According to r²SCAN on r²SCAN+rVV10 geometries, a C atom (bonded to 3 H and O) of intact adsorbed SiMe3(OMe) on amorphous Al2O3 surface at a coverage of 7.2 OH per nm² (0.90 nm⁻² coverage) (remark: one small patch, and a learned potential made the glass; the surface is metastable, as it has a lower form) has an atoms-in-molecules (AIM) charge on C in the ground state of 0.34 e, a C Bader charge (core-hole state, incl. hole charge) of -0.62 e and an adsorbate's uptake of Bader electrons in response to core ionisation (overstates the charge transfer) of 0.09.
At the r²SCAN on r²SCAN+rVV10 geometries level, a C atom (bonded to 3 H and C) of intact adsorbed EtSH on hydroxylated (001) surface of anatase TiO2 with 4.7 terminal OH groups per nm² (0.78 nm⁻² coverage) (remark: the real surface's full reconstruction is left out) shows an atoms-in-molecules (AIM) charge on C in the ground state of 0.03 e, a C Bader charge (core-hole state, incl. hole charge) of -1.07 e and an adsorbate's uptake of Bader electrons in response to core ionisation (overstates the charge transfer) of 0.11.
At the r²SCAN on r²SCAN+rVV10 geometries level, a C atom (bonded to 3 F and C) of intact adsorbed CF3COOH on Si-terminated bare CoSi2(111) surface (outermost trilayer Si-Co-Si) (0.91 nm⁻² coverage) (remark: at best metastable, as a reacted form is lower) shows an atoms-in-molecules (AIM) charge on C in the ground state of 1.88 e, a C Bader charge (core-hole state, incl. hole charge) of 0.86 e and an adsorbate's uptake of Bader electrons in response to core ionisation (overstates the charge transfer) of 0.45.
At the r²SCAN on r²SCAN+rVV10 geometries level, a C atom (bonded to 3 H and C; one of 2 alike) of intact adsorbed iPrOH on clean Mo(110) (0.89 nm⁻² coverage) (remark: the hole is probably overscreened in this small cell) shows a C Bader charge (core-hole state, incl. hole charge) of -1.12 e and an adsorbate's uptake of Bader electrons in response to core ionisation (overstates the charge transfer) of 0.38.
At the r²SCAN on r²SCAN+rVV10 geometries level, a C atom (in C14H17Ru; bonded to H and 2 C, and to Ir of the surface; one of 2 alike) of reacted Ru(EtCp)2 (split into C14H17Ru (on Ir) and H (on Ir)) on clean Ir(111) (0.98 nm⁻² coverage) (remark: other products may be lower) shows an atoms-in-molecules (AIM) charge on C in the ground state of -0.07 e, a C Bader charge (core-hole state, incl. hole charge) of -1.16 e, an adsorbate's uptake of Bader electrons in response to core ionisation (overstates the charge transfer) of 0.96 and a difference between the highest and lowest initial-state C 1s shifts of like atoms of 0.25 eV.
According to r2SCAN meta-GGA, interstitial C next to interstitial O in 4H-SiC [P63mc] (4H polytype, charge 0, on the C site with 4 Si at 1.88 to 1.90 Å) has a Bader atomic charge at a single C site (distance to defect centre: 3.3 Å) of -2.72 e, a Bader atomic charge at a single C site (distance to defect centre: 3.4 Å) of -2.72 e, a Bader atomic charge at a single Si site (distance to defect centre: 3.4 Å) of 2.76 e, a Bader atomic charge at a single C site (distance to defect centre: 3.7 Å) of -2.75 e and a Bader atomic charge at a single C site (distance to defect centre: 4.9 Å) of -2.73 e.
According to r²SCAN on r²SCAN+rVV10 geometries, a C atom (bonded to 3 H and Pt) of intact adsorbed Pt(MeCp)Me3 on clean Ru(0001) (0.99 nm⁻² coverage) (remark: partly dissociated, with a bond stretched by over 18%; at best metastable, as a reacted form is lower) has an atoms-in-molecules (AIM) charge on C in the ground state of -0.07 e.
At the r²SCAN on r²SCAN+rVV10 geometries level, a C atom (bonded to 2 F and C, and to Rh of the surface; one of 2 alike) of intact adsorbed hexafluorobutadiene on clean Rh(111) (1.01 nm⁻² coverage) shows an atoms-in-molecules (AIM) charge on C in the ground state of 1.05 e, a C Bader charge (core-hole state, incl. hole charge) of 0.23 e and an adsorbate's uptake of Bader electrons in response to core ionisation (overstates the charge transfer) of 0.94.